Calculated properties

When Hg2Zn4S5Se [R3m] (+2% biaxial strain in the (0001) plane, other dimensions held) is calculated with CAM-B3LYP, the calculated band gap is 4.01 eV.
We ran r²SCAN on As1 K1 Li1 Rb1 [P2₁/m, #11] and found that its mean electron effective mass is 0.20 m_e.
When O5 Se1 Ti6 [P6̄2m, #189] (-1% biaxial strain in the (10-10) plane) is calculated with r²SCAN, the lowest optical phonon at the zone centre (negative if imaginary) is 176.8 cm⁻¹.
When Al1 Ge1 Ti4 [I422, #97] is calculated with PET-OMAD-S (machine-learned potential), the elastic constant C44 is 77.43 GPa, the Poisson's ratio (Hill average) is 0.273, the longitudinal speed of sound in a polycrystal is 6.181 km/s, the transverse speed of sound in a polycrystal is 3.455 km/s and the elastic Debye temperature is 453.7 K.
When Li1 O6 Sc2 Ta1 [R3, #146] (+1.5% biaxial strain in the (0001) plane) is calculated with MACE-MPA-0 (machine-learned potential) (remark: without LO-TO splitting), the highest zone-center phonon frequency is 717 cm-1.
When ordered Hf₀.₅Ti₀.₅GeO₄ [I4̄, #82] (at 8 GPa) is calculated with vdW-DF3-opt1, the volume is 9.6 Å³/atom.
When Mg1 Pb3 Sn1 Te5 [R3m, #160] is calculated with rev-vdW-DF2, the mean electron effective mass is 0.16 m_e.
When Al1 C2 Ti1 V4 [P6̄m2, #187] is calculated with TM, the formation energy is -0.46 eV/atom.
We ran PET-OMAD-S (machine-learned potential) on Ir3 Ru3 W2 [Amm2, #38] (remark: without LO-TO splitting) and found that its highest zone-center phonon frequency is 251 cm-1.
We ran MACE-MPA-0+D3(BJ) (machine-learned potential) on Bi6 Ca4 O13 [Amm2, #38] (at 10 GPa) and found that its volume is 14.5 Å³/atom.
We ran r²SCAN on Al1 Ga1 S2 Se1 [Cm, #8] (remark: doubtful) and found that its mean electron effective mass is 0.27 m_e.
We ran PBEsol+DMFT on V3Pd2 [I4/mmm] and found that its largest lasting moment of a d shell in the paramagnet is 0.267 μB, its largest instantaneous moment of a d shell is 1.929 μB and its mass enhancement of the quasiparticles is 1.270.